Within GGA-PBEsol, YSc3InN5 (space group #65) is found to have an energy relative to the ordered I4mm structure of 6.484 meV per atom.

Ti2PtPdSi2 (space group Pmn21) (-1.2% uniaxial strain along [001]) was studied in r²SCAN, where its volume equals 14.7 Å^3/atom.